Simulation summary

r2SCAN shifted to the HSE06 gap gives orthorhombic lanthanum silver indium sulfide La₂AgInS₅ (Cmc2₁, No. 36) a n(0) of 2.67, a high-frequency dielectric constant of 7.15, a RI at 589 nm of 2.90, a zero-frequency electronic birefringence Δn(0) of 0.036, a birefringence Δn at 589 nm of 0.041 and a threshold energy for direct absorption of 1 per micrometer of 2.54 eV.
r2SCAN shifted to the HSE06 gap gives triclinic Li₇SbO₆ (P1, No. 1) a n(0) of 1.71, a high-frequency dielectric constant of 2.91, a RI at 589 nm of 1.73, a zero-frequency electronic birefringence Δn(0) of 0.012, a birefringence Δn at 589 nm of 0.013 and an Abbe number of 52.
r2SCAN+rVV10 shifted to the HSE06 gap gives monoclinic C₁₂H₁₈BaN₈O₁₀ (C2, No. 5) a n(0) of 1.68, a high-frequency dielectric constant of 2.83, a RI at 589 nm of 1.71, a zero-frequency electronic birefringence Δn(0) of 0.144, a birefringence Δn at 589 nm of 0.155 and an Abbe number of 40.
Experimentally, HgSO4 (Pmn21) has a refractive index of 1.81 (at 589 nm, middle principal value). r2SCAN shifted to the HSE06 gap gives orthorhombic HgSO₄ (Pmn2₁, No. 31) a n(0) of 1.84, a high-frequency dielectric constant of 3.39, a RI at 589 nm of 1.88, a zero-frequency electronic birefringence Δn(0) of 0.076, a birefringence Δn at 589 nm of 0.089 and an Abbe number of 33.